| Crystal | Symmetry | Functional | Surface energy [J m⁻²] |
|---|---|---|---|
| Ge3Se4(110) surface | P2_12_12_1, no. 19 | r²SCAN+rVV10 | 0.27 |